- Pr2TiAlO6 (R-3), -1% uniaxial strain along [0001]: SevenNet-l3i5 (machine-learned potential) energy relative to the unstrained cell 0.734 meV/atom, uniaxial stress, positive in tension -2.049 GPa
- TaW3Ag (Cm), +1% uniaxial strain along [001]: PET-OMAD-S (machine-learned potential) energy relative to the unstrained cell 1.431 meV/atom, uniaxial stress, positive in tension 2.869 GPa
- TiZr2Ta5Si4 (Cmm2), -3% uniaxial strain along [010]: LDA (remark: doubtful) energy relative to the unstrained cell 14.16 meV/atom
- SnMoS2Se2 (P3m1), -0.8% biaxial strain in the (0001) plane: PBE+D3(BJ) (remark: doubtful: the k-mesh, or the interpolation on it, may be too coarse) energy relative to the unstrained cell 1.731 meV/atom, mean in-plane stress, positive in tension -1.194 GPa
- α-GaN, +1.2% uniaxial strain along [1-100]: GGA-PBEsol energy relative to the unstrained cell 1.387 meV/atom, uniaxial stress, positive in tension 3.420 GPa
- BaSrHf2O6 (Cmmm), -0.75% uniaxial strain along [100]: GGA-PBEsol energy relative to the unstrained cell 0.758 meV/atom, uniaxial stress, positive in tension -2.135 GPa
- SnSi2O6 (C222), -1.6% biaxial strain in the (001) plane: rigid-ion Morse (force field) energy relative to the unstrained cell 2.604 meV/atom, mean in-plane stress, positive in tension -1.562 GPa
- Ga7AlSb8 (Pmm2), -2.4% biaxial strain in the (001) plane: LDA energy relative to the unstrained cell 9.816 meV/atom, mean in-plane stress, positive in tension -2.434 GPa
- Ba2LaSbO6 (R-3), -2% biaxial strain in the (0001) plane: LDA energy relative to the unstrained cell 8.603 meV/atom, mean in-plane stress, positive in tension -4.170 GPa
- MnFe2Co4Ni5 (Pmm2), +1.6% biaxial strain in the (001) plane: MACE-MPA-0 (machine-learned potential) energy relative to the unstrained cell 3.464 meV/atom, mean in-plane stress, positive in tension 2.959 GPa
- CuSb2GaTe5 (P3m1), +2.4% biaxial strain in the (0001) plane: PBE+D3(BJ) (remark: doubtful) energy relative to the unstrained cell 6.604 meV/atom
- ZnTe (F-43m), -1% biaxial strain in the (110) plane: bond-order (force field) energy relative to the unstrained cell 1.583 meV/atom, mean in-plane stress, positive in tension -0.923 GPa
- TaVO5 (P2_1/m), +2.4% shear strain between [100] and [010]: PET-OMAD-S+D3(BJ) (machine-learned potential) (remark: doubtful: the cells may differ in a second way, such as a distortion that only some of them made, so their differences needn't come from the stated change) energy relative to the unstrained cell 1.226 meV/atom, shear stress 1.513 GPa
- cubic BAs (F-43m), +0.5% biaxial strain in the (001) plane: GFN1-xTB (tight binding) energy relative to the unstrained cell 0.656 meV/atom, mean in-plane stress, positive in tension 1.577 GPa
- Hf3TiN4 (R-3m), +1% biaxial strain in the (0001) plane: PET-MAD-S 1.6 (machine-learned potential) energy relative to the unstrained cell 2.579 meV/atom, mean in-plane stress, positive in tension 3.626 GPa
- Ag5CuSn6 (P-3m1), -1.5% biaxial strain in the (0001) plane, other dimensions held: PBE+D3(BJ) (remark: doubtful) energy relative to the unstrained cell 5.792 meV/atom
- Co3Cu2 (C2/m), +1.6% biaxial strain in the (100) plane, other dimensions held: GGA-PBEsol (remark: doubtful) energy relative to the unstrained cell 6.123 meV/atom
- CoNi3 (Cmmm), -2% biaxial strain in the (001) plane: MEAM (force field) energy relative to the unstrained cell 10.54 meV/atom, mean in-plane stress, positive in tension -7.826 GPa
- Cu6InAuS4 (R-3), -1.5% biaxial strain in the (10-10) plane, other dimensions held: GGA-PBEsol energy relative to the unstrained cell 2.716 meV/atom, mean in-plane stress, positive in tension -1.595 GPa
- CdSnO3 (R32), +1.5% biaxial strain in the (11-20) plane: GGA-PBE energy relative to the unstrained cell 3.222 meV/atom, mean in-plane stress, positive in tension 2.629 GPa
- BaPbZr2O6 (I4mm), +0.8% biaxial strain in the (001) plane: GGA-PBEsol energy relative to the unstrained cell 1.396 meV/atom, mean in-plane stress, positive in tension 2.223 GPa
- wurtzite AlN, +2.4% uniaxial strain along [11-20]: MEAM (force field) energy relative to the unstrained cell 2.243 meV/atom, uniaxial stress, positive in tension 2.272 GPa
- chalcopyrite AgGaS2 (I-42d), -1% biaxial strain in the (001) plane: PET-OMAD-S+D3(BJ) (machine-learned potential) energy relative to the unstrained cell 0.879 meV/atom, mean in-plane stress, positive in tension -0.690 GPa
- WSn3O8 (Pmmm), +1% biaxial strain in the (100) plane: PET-OMAD-S (machine-learned potential) energy relative to the unstrained cell 2.078 meV/atom, mean in-plane stress, positive in tension 2.723 GPa